crystal	space group	system	theory	remark	result
AgHS	Pmc21	-	DFT-PBEsol	without LO-TO splitting	maximum zone-center phonon frequency (no LO-TO splitting) 2475 cm^-1
Rh-In compound Rh3In4	R-3m	-	DFT (r2SCAN)	-	length of lattice vector a 4.510 Å; unit-cell parameter c 21.92 Å; crystallographic density D_x 9.910 g/cm³; average nearest-neighbor distance ⟨d_NN⟩ 2.727 Å
C6H21AlN3P	Cc	-	HSE06+D3(BJ)	-	formation energy -0.1 eV/atom
C8H7AsO2	P2_1	-	DFT (r2SCAN)	-	average ε_∞ 3.070; directionally averaged long-wavelength refractive index 1.752
vanadium titanium tungsten sulfide (V2TiWS8)	Pmm2	-	DFT (LDA)	doubtful: it includes the strain energy of another functional's geometry	formation energy -1.2 eV/atom
Ge2HfSi2Ta3	Pm	-	PET-MAD-S 1.6 (machine-learned potential)	without LO-TO splitting	maximum zone-center phonon frequency (no LO-TO splitting) 474 cm^-1
MgV2O2F8	C2/m	-	PET-OMAD-S+D3(BJ) (machine-learned potential)	-	bulk elastic modulus 23 GPa
BrCl2Rb	R-3m	-1% equibiaxial strain in (0001)	DFT (r2SCAN)	-	computed minimum direct band gap 2.848 eV